Computed values

| compound | space group | case | method | electron affinity (EA) [eV] |
|---|---|---|---|---|
| monoclinic Cu2SnS3(010) surface | - | 17.2-Å-thick slab | PBEsol | 4.92 |
| Ag2CO3(001) surface | P2_1/m | 9.8-Å-thick slab | PBEsol | 5.00 |
| ordered Sn0.5Ge0.5(10-10) surface | P-3m1 | 3.7-Å-thick slab passivated with hydrogen | PBEsol | 4.08 |
| PbZrBr6 | P312 | sheet, 1 layer | HSE06@PBE | 3.50 |